DFT results

Crystal & Space group & System & Functional & Result \\
\hline
wurtzite GaN & P63mc & Fe on Ga's site next to Sc on Ga's site, charge 0, spin 5/2, about C1 symmetry & r²SCAN on HSE06 geometries & net spin magnetization summed over all Fe sites 3.97 electrons; net spin magnetization summed over all Ga sites 0.12 electrons; net spin magnetization summed over all N sites 0.88 electrons; net spin magnetization summed over all Sc sites 0.03 electrons \\
rutile GeO$_{2}$ & No. 136 & Fe$_\text{Ge}$ defect, charge 0, spin 1, about D2h symmetry & hybrid DFT (HSE06) & net spin magnetization summed over all Fe sites 1.94 electrons; net spin magnetization summed over all Ge sites 0.00 electrons; net spin magnetization summed over all O sites 0.06 electrons \\